First-principles data

We ran r2SCAN on monoclinic Pt₂Au in C2/c, monoclinic and found that its near-Fermi-level density of states (DOS, window half-width ≈ 0.4 eV) is 1.112 states/eV per atom.
We ran PBEsol on the neutral S vacancy (V_S) in cubic NdS in Fm3̄m, cubic (32-atom cell) and found that its near-Fermi-level density of states (DOS, window half-width ≈ 0.4 eV) is 3.117 states/eV per atom, its spin polarization ratio near the Fermi energy is 88.19 %, its total spin moment per cell is 59.75 μ_B and its highest spin magnetic moment among all atomic sites is 3.392 μ_B.
We ran r2SCAN on a neutral Ba vacancy in BaRuNiAs2 in I-4m2 (25-atom cell) and found that its near-Fermi-level density of states (DOS, window half-width ≈ 0.4 eV) is 0.658 states/eV per atom.
When the neutral Ti vacancy (V_Ti) (site 1 of 2) in monoclinic La₂Ti₂SiO₉ in C2/m, monoclinic (28-atom cell) is calculated with r²SCAN+rVV10, the total spin moment per cell is 4.001 μ_B and the highest spin magnetic moment among all atomic sites is 0.618 μ_B.
When the neutral Cd vacancy (V_Cd) in tetragonal Rb₂CdCl₄ in I4/mmm, tetragonal (35-atom cell, from the pure elements) is calculated with PBEsol, the defect formation energy is 5.28 eV.
We ran PBEsol on the tetragonal PdPb₂(101) surface in I4/mcm, tetragonal (8.9 Å film) and found that its average nearest-neighbor distance is 2.829 angstrom, its film thickness measured between the outermost atomic centers is 7.237 angstrom and its smallest interatomic separation is 2.743 angstrom.
When a N substitutional on C (N_C) (next to 2 Hf and 4 Ta) in cubic HfTa₃C₄ in Pm3̄m, cubic (1 in 16) is calculated with PBE, the near-Fermi-level density of states (DOS, window half-width ≈ 0.4 eV) is 0.317 states/eV per atom.
We ran HSE06@PBE on the (110) surface of In2Si2O7 in C2/m (15.6 Å film) and found that its calculated minimum direct band gap is 4.324 eV.
We ran r2SCAN on Sb substituting for Si in Ge7Si in Pmn21 (1 in 4) and found that its lattice parameter a is 4.034 angstrom, its cell length b is 13.15 angstrom, its unit-cell edge length c is 6.949 angstrom, its average distance from the impurity site to the 4 nearest atoms is 2.642 angstrom and its volume change per atom is 2.821 %.
When the zinc blende AlP(110) surface (3.9 Å film) is calculated with HSE06, the calculated minimum direct band gap is 3.251 eV. In experiments on bulk AlP (zincblende, F-43m), the smallest direct gap is 3.62 eV (300 K, excitonic gap, photoluminescence).
When a neutral single vacancy (V_Ge) in simple cubic Ge (32-atom cell) is calculated with r2SCAN, the avg. 1NN radial relaxation around the defect (+ outward, − inward) is 0.096 angstrom and the largest displacement of a host atom is 0.096 angstrom.
When a neutral Cd vacancy in CdZn3O4 in P3m1 (32-atom cell) is calculated with PBE (remark: doubtful: the moment doesn't fit the electron count, so bands are partly filled on this k-mesh), the total spin moment per cell is 1.796 μ_B and the highest spin magnetic moment among all atomic sites is 0.346 μ_B.